Calculated properties

theta-Al₂O₃, Mg_Al-Ga_Al associate, charge +1, spin 1, on the Al site with 4 O at a mean 1.77 Å and the Al site with 6 O at a mean 1.93 Å, about C1 symmetry, nucleus: O with 3 Al at 1.77 to 1.87 Å, 5.03 Å from the atom with the most spin
functional: HSE06 hybrid DFT
¹⁷O isotropic hyperfine coupling constant: -5.35 MHz
anisotropic ¹⁷O hyperfine coupling constant b (A∥ = a + 2b): -5.36 MHz
¹⁷O quadrupole coupling constant: 3.80 MHz
EFG asymmetry (Vxx − Vyy)/Vzz: 0.38
Voronoi spin population of the atom: 0.059 electrons
spin-up minus spin-down s occupation in the atom's PAW sphere: 0.002 electrons